When Nd7Mn9O28 (Pm, monoclinic) (temperature: 300) is calculated with r2SCAN+U (remark: without scattering by spins), the r2SCAN+U Boltzmann-transport lattice thermal conductivity κ_l along the highest-κ direction at 300 K is 2.66 W/mK, the average κ_L at 300 K without isotope scattering (r2SCAN+U, phonon BTE) is 2.26 W/mK, the BTE-calculated LTC along the a axis at 300 K using r2SCAN+U is 2.45 W/mK, the κ_lat,b (300 K, BTE, r²SCAN+U) is 2.11 W/mK and the c-axis lattice thermal conductivity at 300 K from the Boltzmann transport equation with r2SCAN+U is 2.19 W/mK.